Formula, Case, Method, Remark, Minimum E_seg with respect to an equivalent bulk RuAl site (negative if bound) [eV]
Σ3 (111)[11̄0] symmetric tilt grain boundary of CsCl-structured RuAl with substitutional Ta on Ru sites, solute concentration per unit boundary area: 1.62 nm⁻², PBEsol, not checked against measurements, -0.51